Formula; Symmetry; Case; Theory; Remark; Result
wurtzite-type ZnO(0001) layer contacted on both sides by grounded MoSi2(110) electrodes; -; 8 cation planes thick, tetragonal MoSi2 strained to fit the film, abrupt single-domain model; PBEsol with a finer k-mesh on r2SCAN+rVV10 geometries; "the same calculation in HSE06 missed its lab check; the electrode is strained by up to 5.6%; carriers spilled into the film in r2SCAN+rVV10, so barriers and fields reflect a pinned band edge, not the interface"; "electron barrier (interface that the polarization points away from) -0.75 eV; electron barrier (interface that the polarization points toward) -0.08 eV; hole barrier (interface that the polarization points away from) 1.46 eV; hole barrier (interface that the polarization points toward) 0.78 eV"
polar Pca2₁ phase of Hf0.5Zr0.5O2 with 6.25 cat.% Sr and compensating vacancies on 3.12% of O sites; -; (001) film at +2% biaxial strain, one quasi-random Hf15Zr15Sr2O62 cell, single domain, axis 1 the long one and 3 along the polarization as counted from fluorite; DFT-PBEsol; not checked against measurements; piezoelectric constant d33,f of a clamped film (along its normal) -6.20 pm/V
o-HfO2; Pca21; complex formed by a substitutional aluminum impurity at the hafnium site and a substitutional aluminum impurity at the hafnium site, charge -1, spin 1/2, about C1 symmetry, nucleus: O with 1 Al at 2.03 Å, 2 Hf at 2.05 to 2.16 Å and 1 O at 2.23 Å, 2.23 Å from the atom with the most spin; r2SCAN on HSE06 geometries; "this charge is never the stable one; the electron may be partly the host's own; in a test radical the isotropic part was over 25% off the all-electron value"; "isotropic ¹⁷O hyperfine coupling a -71.3 MHz; axial ¹⁷O hyperfine coupling b (A∥ = a + 2b) -41.7 MHz"
monoclinic ZrO2; P21/c; complex formed by hydrogen in an interstitial position and a substitutional calcium impurity at the zirconium site, charge 0, spin 1/2, about C1 symmetry, nucleus: O with 3 Zr at 2.11 to 2.17 Å and 1 O at 2.30 Å, 2.3 Å from the atom with the most spin; DFT-HSE06; this charge is never the stable one; "principal ¹⁷O hyperfine value (smallest in size) -1.70 MHz; principal ¹⁷O hyperfine value (middle in size) -2.68 MHz; principal ¹⁷O hyperfine value (largest in size) -157 MHz; core-polarization part of the isotropic ¹⁷O hyperfine coupling 44.2 MHz"
silicon dangling bond back-bonded to three silicon atoms near the interface of HfO2 with Si(001); -; 0.7 Å into the Si from interface 2, the lower (001) face of Si against HfO2, total charge -1, reaction: Si-H → H in one of that atom's back bonds; DFT-HSE06; "one path at one site in one model; a carrier stays in the bands, so the reacting atoms have another charge; this method missed its lab check"; "forward barrier 1.50 eV; reverse barrier 0.58 eV; reaction energy (final less initial state) 0.92 eV"
gaseous Rh(PH3); -; name: (phosphine)rhodium; binary-encounter-Bethe (BEB) theory on G0W0 levels//ωB97X-D3(BJ); not checked against measurements; "peak total electron-impact ionization cross section 13.9 Å²; electron energy at the peak of the ionization cross section 64 eV"
bixbyite In2O3; Ia-3; complex formed by a substitutional zinc impurity at the indium site and a substitutional zinc impurity at the indium site, charge 0, on the In site with 6 O at 2.13 to 2.23 Å, atom: O with 1 O at 1.52 Å, 1 Zn at 2.06 Å and 2 In at 2.43 to 2.45 Å, 2.1 Å from the defect; r2SCAN ΔSCF; such values missed their lab check; initial-state part of the O 1s shift (relative to the perfect crystal) 1.93 eV
amorphous indium-gallium oxide (1:2 In:Ga); -; Ga atom (bonded to 4 O at 1.84 to 1.89 Å) (the higher in coupling of 2 such), defect-free, quenched sample 4; HSE06 on r2SCAN geometries; "such values missed their lab check; a learned potential made the glass"; quadrupole coupling C_Q of ⁷¹Ga 23.6 MHz
w-ZnO with 12.5% Al and 6.25% compensating vacancies on the cation sublattice; -; stress-free, one quasi-random Zn39Al6O48 cell, lowest unconstrained path found for polarization reversal in 48 formula units; r2SCAN+rVV10; not checked against measurements; switching barrier 36.6 meV per formula unit
a-SiOₓ (x = 1.5, Si44O66 model); -; one N2 molecule, at one cell's bottleneck, in a ring of 8 Si and 6 O atoms, centred 2.07 Å from the nearest atom of the undisturbed glass, closest contact N to O 2.44 Å; PBE0-D3(BJ) on r2SCAN+rVV10 geometries; "not checked against measurements; the glass is a bond-switching model; the top is approximate, as no saddle converged"; "barrier to permeation (highest point of the easiest path through the glass, relative to the free gas) 1.37 eV; barrier to diffusion (highest point of the easiest path through the glass, relative to the lowest site) 1.65 eV"
clean Si(001)-2×1 with +3.0% in-plane biaxial strain; -; "reaction C (second layer) + Si (top layer) → C (top layer) + Si (second layer) (direct exchange between the top two layers; the two bonded atoms swap places directly, with no adatom or vacancy to help), 2.51 nm² cell"; RPBE//r2SCAN+rVV10; "not checked against measurements; a bare dimer is flat rather than buckled in some state; on this stretched face a flat dimer may be lower; the reference surface relaxed to a lower form; the surface rearranged as it relaxed"; reaction energy -0.46 eV
Ge(100)-(2×1), with one H on each dimer atom; -; etch step (*Ge)2(*GeH)Ge(OCH3) + HCl(g) → (*Ge)2GeCl(OCH3) + *GeH2 (HCl breaking the Ge-Ge dimer bond), 1.28 nm² cell; r2SCAN+rVV10; -; "length of the new Ge-Cl bond in the product 2.20 Å; length of the new Ge-H bond in the product 1.52 Å"
gaseous SnFBr2; -; name: dibromofluorotin; G0W0@ωB97X-D3(BJ)//ωB97X-D3(BJ); not checked against measurements; "binding energy of occupied level 1 (counted from the highest, with levels of like energy grouped) 9.8 eV; binding energy of occupied level 2 (counted from the highest, with levels of like energy grouped) 11.2 eV; binding energy of occupied level 3 (counted from the highest, with levels of like energy grouped) 11.5 eV; binding energy of occupied level 4 (counted from the highest, with levels of like energy grouped) 11.7 eV; binding energy of occupied level 5 (counted from the highest, with levels of like energy grouped) 12.0 eV; binding energy of occupied level 6 (counted from the highest, with levels of like energy grouped) 12.4 eV"
Nb_6 on clean GaN(10-10); -; -; r2SCAN+rVV10; "this method missed its lab check; reactions weren't searched for, so a lower one may exist"; energy of a form that breaks surface bonds, relative to the lowest intact form -3.54 eV
bare (100) surface of MgO; -; etch step CCl4(g) → CCl3 (on 2 Mg) + Cl (on 2 Mg), where the CCl3 is held only through its Cl, with no bond from its C to the surface (CCl4 breaking its C-Cl bond), 1.41 nm² cell; r2SCAN+rVV10; -; theoretical gap of the thin slab with its surface states (before the step) 4.07 eV
non-crystalline InGaZnO4 carrying 6.9 OH per nm² of surface; -; "N atom (in C4H13HfN2O; bonded to 2 C and Hf) of the adsorbed product of the step O-Hf(NMe2)3* + H2O → O-Hf(NMe2)2(OH)* + HNMe2 (earlier: Hf(NMe2)4 binds at O-H and loses NMe2 as HNMe2), coverage 0.86 per nm²"; HSE06 ΔSCF on r2SCAN+rVV10 geometries; "its lab check passed, but had no case like this; one small patch, and a learned potential made the glass; the surface is metastable, as it has a lower form; the product may have lower forms"; core-level N 1s binding energy (from the vacuum level of the adsorbate-free surface, calibrated to one measured line) 402.62 eV